DFT results

According to HSE06, Rb₂In₂Se₃S [Pm] has a RbInS₂–RbInSe₂ mixing energy (R-3m endmembers as reference) of 6.882 meV/atom.